First-principles data

| formula | case | functional | remark | ¹⁷O quadrupolar coupling constant C_Q [MHz] | quadrupole asymmetry parameter η |
|---|---|---|---|---|---|
| InGaZnO4 with an amorphous structure | O atom (bonded to 4 Zn; 2.00 Å from the defect) at interstitial H (charge +1; as a hydroxyl; nearest metals Zn at 2.3 Å, In at 2.5 Å, Zn at 2.6 Å, Ga at 2.6 Å and Zn at 2.8 Å) | r2SCAN | such values missed their lab check; a learned potential made the glass; the sign means little, as η is near 1 | -2.53 | 0.98 |